Computed values

Task: estimate the r²SCAN result for Co(OH)F [Pmn2_1].
Answer: cell volume per atom 8.9 Å³/atom

Measurements on Hg3Te2I2 (monoclinic, C2/c) find a density of 7.508 g/cm³ (calculated from X-ray cell).
Task: estimate the r²SCAN result for Hg3Te2I2 [I2_13].
Answer: crystal density 7.08 g/cm³, energy above the lowest-energy combination of other phases -44 meV atom⁻¹ and atomisation energy per atom 1.52 eV atom⁻¹

Task: estimate the r²SCAN result for KNbWO6 [P2].
Answer: magnetization M 0.00 μB/atom

Task: estimate the HSE06 result for CrSiO2F2 [Cmcm].
Answer: calculated direct gap Eg^dir 4.56 eV

Q: What does r²SCAN+U give for Fe7O8 [Immm]?
A: The crystal density is 5.45 g/cm³ and the energy above the lowest-energy combination of other phases is 77 meV atom⁻¹.

Task: estimate the r²SCANh result for Rb4BiO3I [P3m1].
Answer: calculated electronic band gap 3.85 eV

Task: estimate the r²SCAN+U result for Mn2FeO6 [P4_2/mnm] (remark: the magnetic order is undecided).
Answer: magnetization M 0.22 μB/atom

Q: What does HSE06 give for WBrCl2 [C2/m]?
A: The HSE06 band gap is 3.13 eV.

Task: estimate the r²SCAN+U+rVV10 result for MnCrBr4 [P2_12_12].
Answer: crystal density 4.49 g/cm³ and energy above the lowest-energy combination of other phases 39 meV atom⁻¹

Q: What does r²SCAN+rVV10 give for Sn5O6 [P2_1/c]?
A: The calculated electronic band gap is 1.74 eV.

Q: What does r²SCAN+rVV10 give for Bi2CdS4 [I-42d]?
A: The formation enthalpy is -0.48 eV atom⁻¹.

Q: What does PBE give for LaPd2Ga [Cmcm]?
A: The crystal density is 8.66 g/cm³, the energy above the lowest-energy combination of other phases is 44 meV atom⁻¹, the atomisation energy per atom is 4.39 eV atom⁻¹ and the density of states at the Fermi level is 0.51 per eV per atom.

Q: What does r²SCAN give for La2Co2Ni2P3 [I-4m2]?
A: The bulk modulus is 133 GPa.

As measured, HfO2 (monoclinic, P21/c) has a formation enthalpy of -1144.7 kJ/mol, or -3.9547 eV/atom (298 K).
Task: estimate the PBE result for t-HfO2.
Answer: formation enthalpy -3.41 eV atom⁻¹

Task: estimate the rev-vdW-DF2 result for CdXe2Br2 [P-3m1].
Answer: formation enthalpy -0.57 eV atom⁻¹

Task: estimate the r²SCAN result for CaLu3Ni2Ge6 [P6/mmm].
Answer: cell volume per atom 19.1 Å³/atom